Calculated properties

1. CdHgSe2 (P3m1, trigonal), (11-20) face, 4.3-Å-thick slab: PET-OMat-S (machine-learned potential) γ_surf 0.14 J/m²
2. PtGe2 (Pnnm, orthorhombic), (100) face, 8.6-Å-thick slab: DFT-PBEsol γ_surf 1.68 J/m²